[RPBE//rev-vdW-DF2] reaction Ir(C2H4)2(Cp)* → Ir(C2H4)2* + (Cp)* on Ir(111) precovered with 1.2 (Cp) per nm², 1.61 nm² cell (remark: any barrier to entering the layer is left out; DFT didn't follow the whole path): energy of the activated complex relative to the reactant in the gas phase = 2.05 eV
[optB88-vdW//rev-vdW-DF2] dissociation of adsorbed CH3OH into CH2OH* and H* on Ru(0001) bearing 1.3 2,3-dimethyl-1,3-butadiene per nm², 1.59 nm² cell, dmbd: 2,3-dimethylbutadiene (remark: the same calculation in rev-vdW-DF2 missed its lab check on clean surfaces' barriers; any barrier to entering the layer is left out): energy of the activated complex relative to the reactant in the gas phase = 0.12 eV
[r²SCAN+rVV10//rev-vdW-DF2] reaction MoCp(CO)2(NO)* → MoCp(CO)2* + NO* on Mo(321) precovered with 1.8 (Cp) per nm², 1.67 nm² cell (remark: the same calculation in rev-vdW-DF2 missed its lab check on clean surfaces' barriers; the saddle has no imaginary mode on a rigid slab): energy of the activated complex relative to the reactant in the gas phase = -5.35 eV
[RPBE//rev-vdW-DF2] reaction CH3OH* → CH3O* + H* on Rh(211) precovered with 1.7 hfac per nm², 1.78 nm² cell, hfac: hexafluoroacetylacetonate (remark: the layer has a lower arrangement that the search missed; the search may have missed a lower arrangement of the layer; any barrier to entering the layer is left out): energy of the activated complex relative to the reactant in the gas phase = 0.55 eV